Computed values

Q: What does r²SCAN give for the lanthanum nickel antimonide La2Ni9Sb [Cmmm]?
A: The net spin moment (with spin-orbit coupling) is 1.13 μB per formula unit.

Task: estimate the r²SCAN result for intermetallic TaCoRuGa [F-43m].
Answer: absorption of a small sphere in water (400 to 700 nm) 6.4 μm²/μm³ and absorption of a small sphere in water (700 to 1350 nm) 3.3 μm²/μm³

Task: estimate the r²SCAN result for intermetallic Fe3Pd4Pt [Pmma].
Answer: magnetisation 1.16 T and spin polarisation at Fermi level -38 %

Q: What does r²SCAN give for the thorium gold germanide ThAu2Ge2 [I4/mmm]?
A: The electrons per atom (filled shells, Ge 4s) is 1.4, the band centre from the Fermi level (filled shells, Ge 4s) is -9.69 eV, the electrons per atom (filled shells, Ge 4p) is 3.0 and the band centre from the Fermi level (filled shells, Ge 4p) is -4.31 eV.

Q: What does r²SCAN+rVV10 give for Ce2AmBi3 [P-3m1]?
A: The volume is 35 Å³ per atom.

Task: estimate the r²SCAN + spin-orbit coupling result for the strontium gold arsenide Sr2AuAs [R-3m].
Answer: valence split off energy 0.27 eV, valence spin splitting 0.00 meV, valence spin splitting coefficient α 0.00 eV Å, conduction spin splitting 0.00 meV and conduction spin splitting coefficient α 0.00 eV Å

Q: What does r²SCAN give for the lanthanum nickel gallium antimonide LaNi2GaSb [P4/nmm]?
A: The colour CIELAB (L*) is 71, the colour CIELAB (a*) is 3, the colour CIELAB (b*) is 1 and the colour CIELAB (C*) is 4.

Q: What does r²SCAN+rVV10 give for Sr3ScSb3 [P21/c]?
A: The electron effective mass is 4.80 electron masses.

Q: What does r²SCAN+rVV10 give for ordered In2.5Ga0.5Bi [Pbam]?
A: The mean Bader basin volume (In) is 26.3 Å³, the mean Bader basin volume (Ga) is 20.5 Å³ and the mean Bader basin volume (Bi) is 30.6 Å³.

Q: What does r²SCAN give for TbRh4B4 [P42/nmc]?
A: The interband ε2 (0.5 eV) is 50, the interband ε2 (0.75 eV) is 40, the interband ε2 (1 eV) is 25, the interband ε2 (1.25 eV) is 28, the interband ε2 (1.5 eV) is 27 and the interband ε2 (2 eV) is 19.

Q: What does r²SCAN+U give for Cs2UI4Br2 [P-1]?
A: The other spins edge below the valence band top is 0.29 eV and the other spins edge above the conduction band bottom is 1.07 eV.

Task: estimate the r²SCAN result for intermetallic Y3CoIn [P-1].
Answer: field gradient Vzz (Co) -1.93 ×10²¹ V/m², field gradient's asymmetry (Co) 0.68, quadrupole coupling size (Co) 19.6 MHz, highest NQR line (Co) 3.99 MHz, field gradient Vzz (In) -9.84 ×10²¹ V/m² and field gradient's asymmetry (In) 0.79